Q: What does r²SCAN give for monoclinic Cu1 F6 Ga1 K1 [P21/c] (at 300 K)?
A: The κL along a in a single 100 nm grain is 1.3 W m⁻¹ K⁻¹, the intragrain lattice thermal conductivity along b for a grain size of 100 nm is 0.97 W m⁻¹ K⁻¹ and the lattice thermal conductivity κL of an individual 100 nm crystallite along the c axis is 0.99 W m⁻¹ K⁻¹.

Q: What does r²SCAN give for Sr3CaCu2O6 [Cm] (at 600 K)?
A: The κL along a in a single 100 nm grain is 2.3 W m⁻¹ K⁻¹, the intragrain lattice thermal conductivity along b for a grain size of 100 nm is 2.9 W m⁻¹ K⁻¹ and the lattice thermal conductivity κL of an individual 100 nm crystallite along the c axis is 2.0 W m⁻¹ K⁻¹.